First-principles data

an N dangling bond (backed by two Si) near the interface of Si3N4 on the polar faces of GaN, 1.8 Å into the amorphous Si3N4 from interface 2, the N face, (000-1), of GaN against Si3N4, total charge 0, reaction: N• + H2 → N-H + H by RPBE (remark: one path at one site in one model; not checked against measurements) -> reaction energy ΔEr with non-interacting reactants and non-interacting products 0.16 eV
monoclinic zirconium dioxide, Nb on the Zr site paired with Sr on the Zr site (Nb_Zr–Sr_Zr), charge -2, spin 1/2, about C1 symmetry, nucleus: Zr with 7 O at 2.06 to 2.27 Å, 3.41 Å from the atom with the most spin by r2SCAN on HSE06 geometries (remark: not checked against measurements) -> ⁹¹Zr quadrupole coupling constant CQ -23.0 MHz
tetragonal ditungsten nitride [I4_1/amd] by DFT (r2SCAN) (remark: not checked against measurements) -> bulk ballistic conductance per unit area along [010] at 300 K 0.879 ×10¹⁵ S/m²
aluminum nitride, Cr on the Al site (Cr_Al), total spin moment of 4 μB in the -1 charge state and 5 μB in the -2 charge state by DFT (r2SCAN) (remark: this method missed its lab check) -> transition level ε(−/2−) measured from the VBM 4.46 eV, transition level ε(−/2−) measured down from the CBM 0.44 eV
hydroxylated α-Al2O3(0001), with 15.3 bridging OH per nm², C atom (in a molecule with no bond to the surface; bonded to H, 2 C and Pt; one of 4 alike) of intact adsorbed Pt(MeCp)Me3, coverage 0.73 per nm² by r2SCAN ΔSCF on r2SCAN+rVV10 geometries (remark: its lab check passed, but had no case like this) -> C 1s binding energy (referenced to the vacuum level of the adsorbate-free surface, calibrated to one measured line) 289.29 eV
aqueous cleavage of the Si-C bond of Si(OH)F2-CH2SiH3 (a cluster model of SiC or SiCO) by water (helped by ethylenediamine), extra explicit waters: 3, etchant: 1 M, mechanism: associative by PBE0-D3(BJ)/SMD//B3LYP-D4 (remark: this method missed its lab check; the change with temperature is unreliable) -> base-10 logarithm of the per-bond Eyring rate in s⁻¹ at 80 °C and an etchant concentration of 1 mol L⁻¹ -6.8
alpha-cristobalite SiO2 (101) surface carrying 4.9 × 10¹⁴ single silanols/cm², band of the O-H stretch of weakly hydrogen-bonded OH bonded to Si (the lower in wavenumber of 2 such; 2 modes per cell) at the reacting site before the step O-H* + SiMe3(OEt) → O-SiMe2(OEt)* + CH4, 1.6 nm² supercell by rev-vdW-DF2 (remark: not checked against measurements) -> absolute IR intensity A per cell (E-field perpendicular to the surface) 33 km/mol
gallium(III) nitride, Al on the Ga site paired with Mn on the Ga site (Al_Ga–Mn_Ga), charge 0, spin 2, about Cs symmetry, nucleus: Ga with 4 N at 1.95 Å, 3.18 Å from the atom with the most spin, mean of 2 alike by hybrid DFT (HSE06) (remark: the isotropic part lacks core polarization) -> ⁶⁹Ga isotropic hyperfine coupling 14.7 MHz, ⁶⁹Ga anisotropic hyperfine parameter b (A∥ = a + 2b) 0.85 MHz
N substituting for O at the (100) twin boundary in monoclinic HfO2, q = -1, boundary area per solute 1.10 nm² by hybrid DFT (HSE06) (remark: not checked against measurements; no finite-size charge correction) -> solute segregation energy to the energetically preferred site from a substitutional site in bulk HfO2 (negative if bound) -0.05 eV
Ir(111) (clean), band of the C-H stretch of CH3 bonded to N (mixed with the antisymmetric C-H stretch of CH3 bonded to N; the higher in wavenumber of 2 such; 3 modes per cell) at the reacting site after the step Ti(NMe2)4 → Ti(NMe2)3* + NMe2*, 1.0 nm² supercell by rev-vdW-DF2 (remark: such values missed their lab check in r2SCAN+rVV10; the product may have lower forms) -> ω_harm (intensity-weighted mean) 2909 cm-1
splitting of the germanium model compound GeH2(GeH3)-GeH3 at the Ge-Ge bond by the OH⁻ anion in water, 2 extra explicit H2O, [etchant] = 1 M, direct route, no adduct by LC-ωPBE-D3(BJ)/SMD//B3LYP-D4 (remark: this method missed its lab check; ωB97M-V's barriers for Ge and SiGe are far above those from measured etch rates) -> overall free-energy barrier ΔG‡ (25 °C, largest climb from the reactants or any earlier minimum) 104.0 kJ mol⁻¹, base-10 logarithm of the per-bond Eyring rate in s⁻¹ at 25 °C and an etchant concentration of 1 mol L⁻¹ -5.4
amorphous In-Ga-Zn-O (In:Ga:Zn = 1:1:4), In atom (neighbours O at 2.02, 2.05, 2.09 and 2.12 Å; nearest metal Zn at 3.06 Å; 2.63 Å from the defect) at an O vacancy (charge +2; the missing O was bonded to 1 In, 1 Ga and 2 Zn; nearest metals Zn at 2.6 Å, In at 2.6 Å, Ga at 2.7 Å, Zn at 2.8 Å and Ga at 3.2 Å) by HSE06 on r2SCAN geometries (remark: such values missed their lab check, which had only other elements; a learned potential made the glass) -> C_Q(¹¹⁵In) 287 MHz, asymmetry parameter of the nuclear quadrupole interaction 0.38